Calculated properties

At the HSE06 (partly with r2SCAN force constants) + T-matrix and Boltzmann transport level, copper on the silicon site in zinc-blende carborundum (charge -1, 2 unpaired electrons, no free-carrier scattering, 1e20 defects/cm³, 300 K, relaxation-time approximation) (remark: the same calculation in r2SCAN missed its lab check on dopants that give free carriers; the defect's scattering is probably a little low; leaves out scattering by the defect's spin or reorientation; may not be converged in the phonon mesh; rough, as its electronic state depends on the k-points) shows a phonon frequency f_50 at 50% of the accumulated κ_ph of 3.7 THz and a phonon MFP Λ at κ_cum/κ_L = 50% of 120 nm.